Simulation summary

Task: estimate the r²SCAN result for Y2ScInN4 (P4mm).
Answer: electron effective mass 0.29 electron masses

Task: estimate the GGA-PBEsol result for Na2GeN2 (I4/mmm).
Answer: electron effective mass 0.28 electron masses

Task: estimate the r²SCAN result for zinc metasilicate (C2/m).
Answer: electron effective mass 0.35 electron masses

Q: What does TASK give for Cs2PbZnF6 (cesium lead zinc fluoride) (Fm-3m)?
A: The electron effective mass is 0.93 electron masses.